DFT results

La2Co2O3S2 (I4/mmm)
functional: PET-OMat-S (machine-learned potential)
remark: not the ground state
volume: 16.3 Å³ per atom

SrNi2Si2 (I4/mmm), ε_biax = -1.2% in the (001) plane
functional: MACE-MPA-0 (machine-learned potential)
remark: without LO-TO splitting
highest zone-center phonon: 294 cm⁻¹

TiTa4NbC6 (P3m1)
functional: PBEsol
phonon-limited resistivity at 300 K: 18.7 μΩ cm

RbClF2 (R-3m), on the lattice of KClF2
functional: TASK
calculated band gap: 4.54 eV

LaGaSe2 (P2_1)
functional: PET-MAD-S 1.6 (machine-learned potential)
lowest optical phonon at the zone centre (negative if imaginary): 46.86 cm⁻¹

PbSiN2 (I-42d)
functional: PET-MAD-S 1.6 (machine-learned potential)
volume: 13.4 Å³ per atom

Cu3TaSe3Te (R3m)
functional: optB88-vdW
formation energy: -0.42 eV per atom

Sr2TeBr2 (R-3m), [0001] axis strained uniaxially by +1.5%
functional: MACE-MPA-0+D3(BJ) (machine-learned potential)
lowest optical phonon at the zone centre (negative if imaginary): 52.33 cm⁻¹

HfGe (Cmcm)
functional: HSE06
remark: doubtful: it includes the strain energy of another functional's geometry
formation energy: -0.70 eV per atom

CsMg2Cd2P3 (P4mm), on the lattice of CsMg2Cd2As3
functional: HSE06
calculated smallest direct gap: 1.821 eV

Be3SO2 (Cmc21)
functional: rVV10
volume: 9.2 Å³ per atom

NbTi2SiC4 (P3m1)
functional: HISS
calculated band gap: 0.00 eV

CaIn3Al (I4mm), under 2 GPa
functional: PBEsol+D3(BJ)
density of states within about 0.2 eV of the Fermi level: 0.269 states/eV per atom

BeZnSeTe (Pmm2), [001] axis strained uniaxially by +1.2%
functional: DD-r2SCANH
calculated band gap: 2.61 eV

Ca2Ti2SnSiO10 (C2), ε_biax = +0.75% in the (010) plane
functional: DSH
calculated band gap: 5.78 eV

TiNbO4 (Cmmm)
functional: MACE-MPA-0 (machine-learned potential)
remark: without LO-TO splitting
highest zone-center phonon: 578 cm⁻¹

Mg2VO4 (C2/m)
functional: r2SCAN
shear modulus (Hill average): 47.75 GPa
Young's modulus (Hill average): 129.5 GPa
largest spin moment on one atom: 0.862 μB
Poisson's ratio (Hill average): 0.355
longitudinal speed of sound in a polycrystal: 7.894 km/s
transverse speed of sound in a polycrystal: 3.738 km/s

LiRuF6 (P312), ε_biax = +2% in the (11-20) plane
functional: CHGNet 0.3.0 (machine-learned potential)
energy relative to the unstrained cell: 1.360 meV/atom
mean in-plane stress, positive in tension: 0.766 GPa

WMoIrCo (Pmmm)
functional: r2SCAN
lowest optical phonon at the zone centre (negative if imaginary): 124.0 cm⁻¹

WTaCu2 (P-6m2)
functional: TM
density of states within about 0.2 eV of the Fermi level: 0.699 states/eV per atom
mean Fermi velocity: 4.439 10⁵ m/s

InGa2Al2N5 (R3m)
functional: PBEsol
lowest optical phonon at the zone centre (negative if imaginary): 71.34 cm⁻¹

ScPtCu (Cmcm)
functional: PET-OMat-S (machine-learned potential)
remark: without LO-TO splitting
highest zone-center phonon: 255 cm⁻¹

Ti6PtAu (Pm-3), lattice fixed to that of Ti6PtIn
functional: MS-B86bl
density of states within about 0.2 eV of the Fermi level: 1.158 states/eV per atom

Rh2Sn3Pb (Fmm2), at 3 GPa
functional: PET-MAD-S 1.6 (machine-learned potential)
lowest optical phonon at the zone centre (negative if imaginary): 80.47 cm⁻¹

BaGa2Te4 (P4/nbm)
functional: PBEsol
lowest optical phonon at the zone centre (negative if imaginary): 27.61 cm⁻¹
mean lattice thermal conductivity at 300 K: 1.415 W/(m K)
lattice thermal conductivity across the c axis at 300 K: 1.079 W/(m K)
lattice thermal conductivity along the c axis at 300 K: 2.087 W/(m K)
mean lattice thermal conductivity at 300 K with a single isotope of each element: 1.431 W/(m K)

Mn2GaB6 (R-3m)
functional: r2SCAN
magnetic moment: 0.79 μB per atom

Ca3Mg2Cu2As4 (P-3m1)
functional: PBEsol
remark: doubtful: the gap is so narrow that the bands may be inverted
hole mass (harmonic mean over directions): 0.121 m_e

Fe4HfSi3 (P4/mmm)
functional: HSE06
lowest optical phonon at the zone centre (negative if imaginary): 179.9 cm⁻¹

Be2Cd2SeTe3 (Amm2)
functional: HSE06
lattice constant a: 4.147 Å
lattice constant b: 8.374 Å
lattice constant c: 12.35 Å
density: 5.455 g/cm³
mean distance to the nearest neighbour: 2.488 Å
mean distance from Be to its 4 nearest neighbours: 2.447 Å

MgCdZn3S5 (R3m)
functional: r2SCAN
electron effective mass: 0.21 electron masses

LaRu2Si2N (I4/mmm), uniaxially strained by +3% along [110], zero transverse strain
functional: r2SCAN
lowest optical phonon at the zone centre (negative if imaginary): 23.93 cm⁻¹

ZrRuCoSi2 (I-4m2)
functional: LDA
formation energy: -0.83 eV per atom